## Na4InBr5 in I4/m, (110) surface, 13.5 Å film
HSE06 results
average nearest-neighbor distance: 2.892 Å
slab thickness between the outermost nuclei: 12.82 Å
shortest interatomic contact: 2.788 Å

## Ni3Cu2Ga in P-3m1, (10-10) surface, 10.3 Å film
r2SCAN results
average nearest-neighbor distance: 2.380 Å
slab thickness between the outermost nuclei: 8.968 Å
shortest interatomic contact: 2.320 Å

## hexagonal ZrO in P-62m, (10-10) surface, 12.1 Å film
r2SCAN results
average nearest-neighbor distance: 2.183 Å
slab thickness between the outermost nuclei: 10.39 Å
shortest interatomic contact: 2.142 Å

## VO in P4/nmm, (100) surface, 12.6 Å film
r2SCAN results
average nearest-neighbor distance: 1.986 Å
slab thickness between the outermost nuclei: 11.79 Å
shortest interatomic contact: 1.932 Å

## CaYRh4Sn2 in P-6m2, (11-20) surface, 11.1 Å film
r2SCAN results
average nearest-neighbor distance: 2.706 Å
slab thickness between the outermost nuclei: 8.870 Å
shortest interatomic contact: 2.603 Å

## Ca4AuAgN2 in Amm2, (010) surface, 8.8 Å film
r2SCAN results
average nearest-neighbor distance: 2.430 Å
slab thickness between the outermost nuclei: 7.442 Å
shortest interatomic contact: 2.197 Å

## Bi3LiO4At2 in Amm2, (110) surface, 5.9 Å film
HSE06 results
average nearest-neighbor distance: 2.306 Å
slab thickness between the outermost nuclei: 6.493 Å
shortest interatomic contact: 1.881 Å

## Ba2In3Bi2 in C2/m, (100) surface, 5.8 Å film
PBEsol results
average nearest-neighbor distance: 3.154 Å
slab thickness between the outermost nuclei: 3.845 Å
shortest interatomic contact: 2.916 Å

## MgVO3 in Cmcm, (010) surface, 10.1 Å film
HSE06 results
average nearest-neighbor distance: 1.807 Å
slab thickness between the outermost nuclei: 9.668 Å
shortest interatomic contact: 1.576 Å

## Fe6Ge2P in P-62m, (10-10) surface, 16.4 Å film
r2SCAN results
average nearest-neighbor distance: 2.340 Å
slab thickness between the outermost nuclei: 15.31 Å
shortest interatomic contact: 2.205 Å

## Y6CuSe3S2 in C2/m, (010) surface, 5.9 Å film
r2SCAN results
average nearest-neighbor distance: 2.737 Å
slab thickness between the outermost nuclei: 4.276 Å
shortest interatomic contact: 2.616 Å

## AlYSi2 in P-3m1, (10-11) surface, 6.7 Å film
r2SCAN results
average nearest-neighbor distance: 2.543 Å
slab thickness between the outermost nuclei: 6.214 Å
shortest interatomic contact: 2.306 Å

## Ir2SrSi2, (100) surface slab, about 8 Å thick (on the ordered crystal's own axes), with Ru for the outermost Ir
PBEsol results
average nearest-neighbor distance: 2.527 Å
vertical distance between the top and bottom atoms: 6.547 Å
nearest-neighbour separation between a substitutional atom and the host film: 2.372 Å

## Ir5Mo in C2/m, (010) surface, 3.8 Å film
r2SCAN results
average nearest-neighbor distance: 2.533 Å
slab thickness between the outermost nuclei: 1.760 Å
shortest interatomic contact: 2.521 Å

## MoCoGe in Pnma, (001) surface, 13.9 Å film
r2SCAN results
average nearest-neighbor distance: 2.390 Å
slab thickness between the outermost nuclei: 12.95 Å
shortest interatomic contact: 2.270 Å

## CuPd4 in I4/mmm, (110) surface, 5.8 Å film
r2SCAN results
average nearest-neighbor distance: 2.637 Å
slab thickness between the outermost nuclei: 3.883 Å
shortest interatomic contact: 2.545 Å

## LaNiGe2 in Pnma, (010) surface, 10.5 Å film
r2SCAN results
average nearest-neighbor distance: 2.526 Å
slab thickness between the outermost nuclei: 8.606 Å
shortest interatomic contact: 2.328 Å

## Ce2Ru2Al in Cmce, (110) surface, 10.1 Å film
r2SCAN results
average nearest-neighbor distance: 2.276 Å
slab thickness between the outermost nuclei: 9.051 Å
shortest interatomic contact: 2.174 Å

## Ga3La in C2/m, (001) surface, 20.8 Å film
r2SCAN results
average nearest-neighbor distance: 2.709 Å
slab thickness between the outermost nuclei: 19.79 Å
shortest interatomic contact: 2.476 Å

## TaV2Si6 in C222, (001) surface, 6.4 Å film
r2SCAN results
average nearest-neighbor distance: 2.497 Å
slab thickness between the outermost nuclei: 4.464 Å
shortest interatomic contact: 2.420 Å

## Al4ScY3 in P4/mmm, (110) surface, 7.4 Å film
r2SCAN results
average nearest-neighbor distance: 3.023 Å
slab thickness between the outermost nuclei: 5.407 Å
shortest interatomic contact: 2.863 Å

## CaZnOS in P63mc, (11-20) surface, 3.7 Å film
HSE06 results
average nearest-neighbor distance: 2.012 Å
slab thickness between the outermost nuclei: 2.178 Å
shortest interatomic contact: 1.822 Å

## ZrPt5Zn4 in P4/mmm, (110) surface, 4.1 Å film
r2SCAN results
average nearest-neighbor distance: 2.638 Å
slab thickness between the outermost nuclei: 2.595 Å
shortest interatomic contact: 2.598 Å

## Np in P4/nmm, (100) surface, 11.4 Å film
r2SCAN results
average nearest-neighbor distance: 2.462 Å
slab thickness between the outermost nuclei: 9.115 Å
shortest interatomic contact: 2.405 Å